DFT results

Crystal	Symmetry	System	Method	Remark	Result	lab value
cubic K$_2$AgLuCl$_6$	Fm-3m	-	DFT-HSE06	-	formation energy -1.93 eV atom⁻¹	-
triclinic RbNaPb$_2$Se$_3$	P-1	-	DFT-HSE06	-	theoretical direct band gap 1.72 eV	-
hexagonal NaAlTiO$_4$	P-6	-	DFT-r2SCAN	-	total magnetic moment per atom 0.00 μB per atom	-
orthorhombic Ba$_2$ZnS$_3$	Cmc2$_1$	-	DFT-r2SCAN	-	density ρ 4.46 g/cm³; energy above the lowest-energy combination of other phases 50 meV atom⁻¹; cohesive energy 4.31 eV atom⁻¹	Ba2ZnS3 (orthorhombic, Pnma): density 4.52 g/cm³ (calculated from lattice parameters)
trigonal Be$_4$SiN$_4$	P3m1	-	DFT-r2SCAN	-	density ρ 2.96 g/cm³; energy above the lowest-energy combination of other phases 108 meV atom⁻¹; cohesive energy 5.53 eV atom⁻¹	-
monoclinic TiNbZn	Cm	-	DFT-r2SCAN	-	density ρ 6.93 g/cm³; cohesive energy 4.26 eV atom⁻¹; DOS at the Fermi level 0.698 per eV per atom	-
orthorhombic K$_2$NiP$_2$	Cmcm	-	DFT-r2SCAN	-	formation energy -0.58 eV atom⁻¹	-
LiOH	Pmc21	-	r²SCAN+rVV10	-	density ρ 1.76 g/cm³; cohesive energy 3.94 eV atom⁻¹	LiOH (P4/nmm): density 1430 kg/m³, cohesive energy 1111.1 kJ/mol (standard enthalpy of atomisation at 298 K)
fluorite-type NbH2	Fm-3m	-	anisotropic Eliashberg theory in r²SCAN	-	superconducting transition temperature from anisotropic Eliashberg theory with the r2SCAN functional 1.4 K	-
trigonal NbSiN$_3$	P3m1	-	r²SCAN+rVV10	-	incompressibility 105 GPa	-
orthorhombic BaSi$_2$O$_2$N$_2$	Cmc2$_1$	-	DFT-HSE06	-	theoretical direct band gap 4.48 eV	-
trigonal VSiF$_6$	P-31c	-	r²SCAN+U	the magnetic order is undecided	saturation magnetization 0.40 T; E(lowest non-FM order) − E(FM) 0.0 meV per magnetic atom	-
orthorhombic ZrPdP	Pnma	-	DFT-r2SCAN	-	theoretical band gap 0.00 eV	-
tetragonal Tl$_4$ZrO$_4$	I-4	-	r²SCAN+rVV10	-	mean atomic volume 21.6 A^3/atom	-
rhombohedral RbYSe$_2$	R-3m	-	r²SCAN+rVV10	-	mean atomic volume 30.2 A^3/atom	-
orthorhombic SrFe$_2$Ge$_2$	Pmmn	-	DFT-r2SCAN	-	mean atomic volume 18.7 A^3/atom	-
Lu3Zn11	Immm	-	DFT-r2SCAN	-	total magnetic moment per atom 0.00 μB per atom	-
hexagonal YNb$_4$Fe$_6$Be$_2$	P6/mmm	-	DFT-r2SCAN	-	max. atomic moment 2.28 μ_B; saturation magnetization 0.66 T; absolute DOS spin polarization at E$_F$ 6 %; E(lowest non-FM order) − E(FM) 4 meV per magnetic atom	-
triclinic ordered CrI$_{1.5}$Br$_{1.5}$	P1	-	r²SCAN+rVV10	-	max. atomic moment 2.92 μ_B; saturation magnetization 0.28 T; E(lowest non-FM order) − E(FM) 3 meV per magnetic atom	-
tetragonal LiTlO$_2$	I4$_1$/amd	-	DFT-PBE	-	mean atomic volume 12.5 A^3/atom	-
tetragonal LaCeSb	I4/mmm	-	DFT-PBEsol	-	log10(T$_K$ in K) 3.0; Ce 4f⁰ weight in the Kondo model 18 %; average mixing strength of the 4f states from the Fermi energy down to 3 eV below it 87 meV	-
LiCuFe2S4	Pmn21, #31	-	DFT-r2SCAN	-	theoretical band gap 0.83 eV	-
Ta3Sb2O10F	P1	-	r²SCAN+rVV10	-	shear modulus of elasticity 41 GPa; Young modulus 100 GPa	-
RbLi2F3	Cmcm, #63	-	DFT-r2SCAN	-	total magnetic moment per atom 0.00 μB per atom	-
rhombohedral YBr$_3$	R-3	-	r²SCAN+D4	-	density ρ 3.87 g/cm³; energy above the lowest-energy combination of other phases -251 meV atom⁻¹	density 3.95 g/cm³ (FeCl3 type)
cubic perovskite TlNiF3	Pm-3m	transition: Néel	r²SCAN+U fit to orders, mean field	-	Néel temperature in the mean-field approximation from a fit to the energies of magnetic configurations 224 K	-
orthorhombic RbAg(CN)$_3$	C222	-	DFT-r2SCAN	-	formation energy 0.31 eV atom⁻¹	-
Na3LaMn3O3(AsO4)3	P63/m	-	r²SCAN+U	the magnetic order is undecided	max. atomic moment 3.34 μ_B; saturation magnetization 0.42 T	-
orthorhombic Sc$_3$In$_3$Sn$_4$	Amm2	-	DFT-r2SCAN	-	mean atomic volume 23.3 A^3/atom	-
TlFeO2	Ima2, #46	-	DFT-r2SCAN	-	mean atomic volume 16.1 A^3/atom	-
orthorhombic BaLaCo$_2$O$_5$	Pmma	-	r²SCAN+U	-	formation energy -2.36 eV atom⁻¹	-
orthorhombic NaAuS$_2$	Pmmm	-	DFT-HSE06	-	formation energy -0.47 eV atom⁻¹	-